optB88-vdW//rev-vdW-DF2 predicts that the reaction AlI* → Al* + I* on Al-terminated θ-CuAl2(001) (remark: the same calculation in rev-vdW-DF2 missed its lab check) has an activation barrier from the adsorbed reactant of 0.05 eV and an energy of the transition state relative to the gas-phase reactant of -1.81 eV.